Calculated properties

[r2SCAN on r2SCAN+rVV10 geometries] a-SiO₂ with 2.1 OSiMe3/nm² and 2.1 OH/nm², O atom (in C5H8O2; bonded to H and C; donating an H bond to O) of reacted acetylacetone (enol) (turned into C6H11O2 (with CH3 from the slab, on Si)), surface concentration Γ = 0.69 nm⁻² (remark: one small patch, and a learned potential made the glass; the surface is metastable, as it has a lower form; other products may be lower): ground-state Bader charge of O = -1.26 e, q_Bader(O) with the core hole (hole charge included) = -0.74 e, change in adsorbate Bader electron population from the ground state to the core-hole state (overestimates electron transfer) = 0.14
[r2SCAN on r2SCAN+rVV10 geometries] hydroxylated wurtzite ZnO(0001), with 5.6 bridging OH per nm², surface O atom (bonded to H and Zn, and to Ga of the adsorbate; 0.6 Å above the adsorbate-free surface's top heavy atom) beside the adsorbed product of the step O-Ga(NMe2)2* + H2O → O-Ga(NMe2)(OH)* + HNMe2 (earlier: Ga(NMe2)3 monomer binds at O-H and loses NMe2 as HNMe2), coverage 0.92 per nm² (remark: the slab has an unscreened polarization field; the product may have lower forms): ground-state Bader charge of O = -1.29 e, q_Bader(O) with the core hole (hole charge included) = -0.98 e
[r2SCAN on r2SCAN+rVV10 geometries] hydroxylated monoclinic HfO2(001), with 7.6 bridging OH per nm², surface O atom (bonded to H and Hf, and to Hf of the adsorbate; 0.8 Å above the adsorbate-free surface's top heavy atom) beside the adsorbed product of the step O-H* + (O)2Hf(NEtMe)2* → (O)3Hf(NEtMe)* + HNEtMe (earlier: Hf(NEtMe)4 binds at O-H and loses NEtMe as HNEtMe, then the grafted group loses NEtMe as HNEtMe to another O-H), coverage 0.95 per nm² (remark: the product may have lower forms): ground-state Bader charge of O = -1.33 e, q_Bader(O) with the core hole (hole charge included) = -0.80 e
[r2SCAN on r2SCAN+rVV10 geometries] hydroxylated monoclinic ZrO₂(1̄11) surface (4.5 bridging OH/nm²), surface O atom (bonded to 2 Zr; accepting an H bond from N; 0.4 Å below the adsorbate-free surface's top heavy atom) beside reacted Ta(NMe2)5 (turned into C10H31N5Ta (with H from the slab, on O)), surface concentration Γ = 0.75 nm⁻² (remark: other products may be lower): ground-state Bader charge of O = -1.25 e, q_Bader(O) with the core hole (hole charge included) = -0.78 e
[r2SCAN on r2SCAN+rVV10 geometries] hydroxylated α-Al2O3(0001), with 15.3 bridging OH per nm², O atom (in CH3AlClO3; bonded to H and O; accepting an H bond from O, donating an H bond to Cl) of the adsorbed product of the step O-AlMeCl* + O3 → O-AlCl(CH2-OOOH)* (earlier: AlMe2Cl monomer binds at O-H and loses Me as CH4), coverage 0.73 per nm² (remark: the product may have lower forms): ground-state Bader charge of O = -0.66 e
[DFT (r2SCAN)] beta-Ga2O3 in C2/m, Ni on Ga's site, charge +1, on the Ga site with 6 O at 1.94 to 2.07 Å: O Bader charge (mean of 6 atoms, 1.9 Å from defect centre) = -1.14 e, Ga Bader charge (mean of 4 atoms, 3.1 Å from defect centre) = 1.99 e, Ga Bader charge (mean of 3 atoms, 3.3 Å from defect centre) = 1.91 e, Ga Bader charge (mean of 2 atoms, 3.4 Å from defect centre) = 1.91 e
[DFT (r2SCAN)] hexagonal La2O3 in P-3m1, Si on La's site next to Sr on La's site, charge 0, atom: O with 1 Si at 1.65 Å, 2 La at 2.62 to 2.63 Å and 1 Sr at 2.90 Å, 1.6 Å from the defect: ground-state Bader charge of O = -1.57 e, defect-induced change in the Bader charge on oxygen = -0.21 e
[DFT (r2SCAN)] HZO in Pc, #7, substitutional F on the O site paired with substitutional Y on the Zr site, polar o-phase, (001) planes stacked Hf/Zr/Hf/Zr, q = -2, O site with 2 × d(Zr–O) of 2.04–2.16 Å and 1 × d(Hf–O) of 2.13 Å: Bader partial charge q on one oxygen atom lying 3.3 Å from the defect center = -1.36 e, O Bader charge (mean of 2 atoms, 3.4 Å from defect centre) = -1.33 e, Bader partial charge q on one oxygen atom lying 3.5 Å from the defect center = -1.37 e, Bader partial charge q on one hafnium atom lying 3.6 Å from the defect center = 2.36 e, Bader partial charge q on one zirconium atom lying 4.2 Å from the defect center = 2.48 e